| crystal | symmetry | system | theory | result |
|---|---|---|---|---|
| P13C2 | #166 | - | LAK | V/N 20 A^3/atom |
| Hg5SeTe4 | #119 | shear strain of +5.4% between the [001] and [110] directions | Stillinger-Weber (force field) | E(ε) − E(0) 5.416 meV atom⁻¹; τ_shear 0.985 GPa |